First-principles data

compound	symmetry	method	temperature coefficient of the phonon-limited resistivity at room temperature (r2SCAN, with any spin-orbit correction) [% per K]
Ta2Mo	No. 139	Ziman's formula (on r²SCAN's electron-phonon coupling, with PBEsol's spin-orbit correction)	0.360